{"formula": "N2H4 adsorbed on bare α-Al2O3(0001)", "case": "coverage 0.73 per nm², intact", "xc": "RPBE-D3//r2SCAN+rVV10", "adsorption energy (negative if bound) [eV]": -1.82}
{"formula": "acetylacetone (enol) adsorbed on Si(100)-(2×1), with one NH2 and one H on each dimer, and every NH2 on the same side of the row", "case": "coverage 0.85 per nm², intact", "xc": "rev-vdW-DF2//r2SCAN+rVV10", "remark": "not checked against measurements; at best metastable, as a reacted form is lower in r2SCAN+rVV10", "adsorption energy (negative if bound) [eV]": -0.51}
{"formula": "HNEt2 adsorbed on α-quartz SiO2(0001) with 9.7 geminal silanols per nm²", "case": "coverage 0.70 per nm², intact", "xc": "rev-vdW-DF2//r2SCAN+rVV10", "remark": "the same calculation in r2SCAN+rVV10 missed its lab check; at best metastable, as a reacted form is lower in r2SCAN+rVV10", "adsorption energy (negative if bound) [eV]": -0.77}
{"formula": "ZrCl4 adsorbed on the β-Si3N4(0001) surface bearing 6.0 F and 6.0 NH groups per nm²", "case": "coverage 0.67 per nm², intact", "xc": "RPBE-D3//r2SCAN+rVV10", "remark": "not checked against measurements", "adsorption energy (negative if bound) [eV]": -0.51}
{"formula": "CO2 adsorbed on the Al/Co termination of CoAl(110)", "xc": "optB88-vdW//rev-vdW-DF2", "remark": "the same calculation in rev-vdW-DF2 missed its lab check", "adsorption energy (negative if bound) [eV]": -0.91, "formation energy (against H2O(g), CH4(g) and H2(g)) [eV]": 0.96}
{"formula": "Ru(EtCp)2 adsorbed on chlorinated monoclinic HfO2(-111), with 2.3 terminal Cl and 6.9 bridging Cl per nm²", "case": "coverage 0.76 per nm², intact", "xc": "ωB97M-V//r2SCAN+rVV10", "remark": "not checked against measurements", "adsorption energy (negative if bound) [eV]": -0.80}
{"formula": "tBuOH adsorbed on hydroxylated monoclinic ZrO2(-111), with 4.5 bridging OH per nm²", "case": "coverage 0.75 per nm², intact", "xc": "RPBE-D3//r2SCAN+rVV10", "remark": "not checked against measurements; a bond of the surface opens", "adsorption energy (negative if bound) [eV]": -1.18}
{"formula": "tricarbonyl(1,3-cyclohexadiene)ruthenium adsorbed on Ru(0001), with a full layer of H in fcc hollows", "case": "coverage 0.99 per nm², intact", "xc": "r2SCAN+rVV10", "remark": "not checked against measurements", "adsorption energy (negative if bound) [eV]": -0.68}
{"formula": "SiH2(NHtBu)2 adsorbed on fluorinated wurtzite ZnO(10-10), with 11.9 F per nm²", "case": "coverage 0.50 per nm², intact", "xc": "r2SCAN+rVV10", "remark": "not checked against measurements; the surface is metastable, as it has a lower form; a bond of the surface opens", "adsorption energy (negative if bound) [eV]": -1.78}
{"formula": "SiCl4 on the (321) surface of molybdenum", "xc": "RPBE//rev-vdW-DF2", "remark": "the same calculation in rev-vdW-DF2 missed its lab check; some starts fell apart, so it may be short-lived", "adsorption energy (negative if bound) [eV]": 0.21, "formation energy (against HCl(g), SiH4(g) and H2(g)) [eV]": -2.54}
{"formula": "C2H6 on Si-terminated tetragonal WSi2(112)", "xc": "r2SCAN+rVV10//rev-vdW-DF2", "remark": "the same calculation in rev-vdW-DF2 missed its lab check", "adsorption energy (negative if bound) [eV]": -0.24, "formation energy (against CH4(g) and H2(g)) [eV]": 0.56}
{"formula": "OH on clean amorphous InGaZnO4", "case": "coverage 0.86 per nm², intact", "xc": "r2SCAN+rVV10", "remark": "not checked against measurements; the gap nearly closes, so it's sensitive to the cell and method; one small patch, and a learned potential made the glass", "adsorption energy (negative if bound) [eV]": -1.94}
{"formula": "SO2 on clean anatase TiO2(101)", "case": "coverage 0.86 per nm², intact", "xc": "rev-vdW-DF2//r2SCAN+rVV10", "remark": "not checked against measurements", "adsorption energy (negative if bound) [eV]": -0.75}
{"formula": "NEt3 adsorbed on bare Cu2O(111)", "case": "coverage 0.81 per nm², intact", "xc": "rev-vdW-DF2//r2SCAN+rVV10", "adsorption energy (negative if bound) [eV]": -1.52}
{"formula": "RuCp2 adsorbed on bare C54-TiSi2(001)", "case": "coverage 0.64 per nm², intact", "xc": "r2SCAN+rVV10", "remark": "not checked against measurements; partly dissociated, with a bond stretched by over 18%; the thin slab distorts; the surface is metastable, as it has a lower form", "adsorption energy (negative if bound) [eV]": -2.24}
{"formula": "Si(OEt)4 adsorbed on bare β-Ga2O3(010)", "case": "coverage 0.73 per nm², intact", "xc": "HSE06-D3//r2SCAN+rVV10", "remark": "not checked against measurements; the surface is metastable, as it has a lower form; a bond of the surface opens", "adsorption energy (negative if bound) [eV]": -3.65}